| Crystal | Functional | Remark | Result |
|---|---|---|---|
| TiI2 adsorbed on Si-terminated TiSi(210) (axes b < c < a) | RPBE//rev-vdW-DF2 | the same calculation in rev-vdW-DF2 missed its lab check | formation energy relative to Ti(s), HI(g) and H2(g) -3.19 eV |
| CH3CHNHCH3* on Ru(0001) | RPBE//rev-vdW-DF2 | the same calculation in rev-vdW-DF2 missed its lab check | formation energy relative to CH4(g), NH3(g) and H2(g) 3.01 eV |